According to DFT-PBEsol, Cl solutes at the symmetric Σ11 (113)[1-10] tilt boundary in fcc Rh (with 1.19 solute atoms per square nanometre) (remark: the same calculation in r2SCAN missed its lab check) has a segregation energy at the most favorable segregation site, referenced to the lowest-energy bulk Rh site (negative means segregation is favorable) of -0.80 eV.